Simulation summary

* amorphous SiO₂ with an orthorhombic Hf₀.₅Zr₀.₅O₂(100) overlayer, O atom (bonded to 3 Si at 1.75 to 1.87 Å; 1.7 Å from the defect's centre; 4.4 Å into the amorphous SiO2 from the interface) at an O vacancy (charge +2; 5.7 Å into the amorphous SiO2 from the interface) in a stack: r2SCAN ΔSCF on HSE06 geometries (remark: atoms' shifts narrowly missed their lab check; one small model of the interface; the alloy is an ordered stand-in; includes a wider rearrangement of the stack) O 1s core-level shift (CLS) referenced to the same atom in the defect-free cell 2.70 eV
* V_O near the a-SiO₂/β-Ga₂O₃(-201) interface, 1.0 Å into the β-Ga2O3 from interface 1, at a site bonded to 3 Ga: HSE06 hybrid DFT (remark: one site in one model; this method missed its lab check) Fermi-contact term A_iso for Ga-69, atom of highest spin density, q = +1 1912.9 MHz